DFT results

rev-vdW-DF2 predicts that a nanosheet of monoclinic Sn2S3Se (#6) (2 layers) (remark: doubtful) has an ionization potential of 6.76 eV.
PBE+D3(BJ) predicts that the point defect Sn_{Se}⁰ in a sheet of SnSe2 (under +0.5% of biaxial strain in its plane, 36-atom cell) (remark: doubtful) has an ionization potential of 5.42 eV.
rSCAN predicts that a (010)-oriented surface of lautite (CuAsS) (5.6 Å film) has an ionization potential of 5.13 eV.
DFT-LDA predicts that a (10-10)-oriented surface of trigonal SnPb2SeTe2 (#164) (7.8 Å film) has an ionization potential of 4.99 eV.
r²SCAN gives a nanosheet of AlInSe2 an ionization potential of 5.53 eV.
DFT-LDA predicts that a nanosheet of monoclinic MoWSTe3 (#12) (1 layer) (remark: doubtful) has an ionization potential of 4.93 eV.
GGA-PBE predicts that a (100)-oriented surface of t-ZrO2 (7.2 Å film) has an ionization potential of 6.02 eV.
PBE+D4 gives a (100)-oriented surface of monoclinic Ga2RbCsS4 (#5) (17.7 Å film) an ionization potential of 4.84 eV.